Calculated properties

[B3LYP] As2BiInSe2Te4 (#6) (remark: doubtful): computed min. direct gap = 1.005 eV